PW91 run on SnGe5Si2 (P3m1) finished: density of states within about 0.2 eV of the Fermi level = 0.071 states/eV per atom
PBE+SOC run on TaGa3 (I4/mmm) finished: density of states within about 0.2 eV of the Fermi level = 0.181 states/eV per atom, mean Fermi velocity = 3.483 10⁵ m/s
r2SCAN meta-GGA run on TiNbSi4 (F222), uniaxially strained by +1.5% along [001] finished: density of states within about 0.2 eV of the Fermi level = 0.255 states/eV per atom
DFT (PBE) run on CoPd3GeSi3 (Pm), at 8 GPa finished: density of states within about 0.2 eV of the Fermi level = 0.285 states/eV per atom